Simulation summary

MnZn4S5 [P3m1]
functional: r2SCAN meta-GGA
distance to the next valence band of its spin: 0.10 eV

cobalt dititanate (CoTi2O5) [C2/c]
functional: r2SCAN+U
distance to the next valence band of its spin: 0.19 eV

alpha-trimanganese tetraoxide
functional: r2SCAN+U
distance to the next valence band of its spin: 0.00 eV

Rb2ReO4 [C2/m]
functional: r2SCAN meta-GGA
distance to the next valence band of its spin: 0.02 eV

Pu2Cl8F [P-1]
functional: r2SCAN+rVV10
distance to the next valence band of its spin: 0.00 eV

Pu3PaTl3Se8 [R-3m]
functional: r2SCAN+rVV10
distance to the next valence band of its spin: 0.59 eV

NpBa6O8 [Fm-3m]
functional: r2SCAN meta-GGA
distance to the next valence band of its spin: 0.00 eV

LiSrCuF6 [P312]
functional: r2SCAN meta-GGA
distance to the next valence band of its spin: 0.00 eV
distance to the valence top of the other spin: 0.44 eV

K3NpSb2Se6 [C2/m]
functional: r2SCAN+rVV10
distance to the next valence band of its spin: 0.10 eV

Tl2Bi2US6 [C2/m]
functional: r2SCAN+rVV10
distance to the next valence band of its spin: 0.00 eV

OsFr4O4 [I4/m]
functional: r2SCAN+rVV10
distance to the next valence band of its spin: 0.00 eV

PuLu2O6 [Immm]
functional: r2SCAN meta-GGA
distance to the next valence band of its spin: 0.23 eV